DFT results

## C₂₀H₂₆Cl₆N₆O₄Pu (P1̄)
HSE06 hybrid DFT results
calculated lowest direct bandgap: 2.71 eV
calculated E_gap with SO coupling: 2.34 eV
calculated lowest direct energy gap with spin–orbit effects: 2.34 eV

## Ni₂TiSn (P6₃/mmc)
r2SCAN meta-GGA results
average Ni Bader charge: -0.76 e
average Ti Bader charge: 1.44 e
average Sn Bader charge: 0.08 e